Simulation summary

r²SCAN+rVV10 gives a freestanding (210)-oriented brookite (Pbca) TiO$_2$ film 4 cation layers thick (planes indexed using lattice constants 9.2, 5.4, 5.1 Å, after adsorption of 4 H$_2$O on each face of the 73 Å² cell) (remark: not checked against measurements; sensitive to the arrangement of H) a mean d(M–O_2c) on the higher-E$_{vac}$ face of 1.89 Å, an average partial charge (Bader) of O with cation coordination number 2 at the higher-vacuum-level termination of -1.12 e, a mean d(M–O_3c) on the higher-E$_{vac}$ face of 1.97 Å, an average partial charge (Bader) of O with cation coordination number 3 at the higher-vacuum-level termination of -1.18 e, an average cation–OH bond length for OH coordinated to 1 cation on the higher-vacuum-level face of 1.88 Å and a mean q$_{Bader}$ of OH bound to 1 cation (face with higher E$_{vac}$) of -0.57 e.
r²SCAN+rVV10 gives polar o-HfO$_2$ (011) (bulk Pmn2_1, free-standing slab, 5 cation layers) (indexed on a 3.4 × 5.1 × 3.8 Å cell, at -3% biaxial strain, bare, faces named by its polarization as cut) (remark: not checked against measurements; the film left that phase as it relaxed, and what it became depends on the search) a mean M–(μ_2-O) bond distance on the face with negative bound charge of 1.97 Å, a mean QTAIM charge of O coordinated by 2 cations at the negative-polarization surface of -1.22 e, a mean M–(μ_3-O) bond distance on the face with negative bound charge of 2.10 Å, a mean QTAIM charge of O coordinated by 3 cations at the negative-polarization surface of -1.32 e, a mean M–(μ_4-O) bond distance on the face with negative bound charge of 2.17 Å and a mean QTAIM charge of O coordinated by 4 cations at the negative-polarization surface of -1.35 e.